Simulation summary

Calculations on Ge$_3$Si$_6$C (space group Cm, no. 8) (under uniaxial strain of -1.5% in the [001] direction) with GGA-PBEsol yield a lowest zone-centre optic mode frequency (negative when imaginary) of 91.29 cm^-1.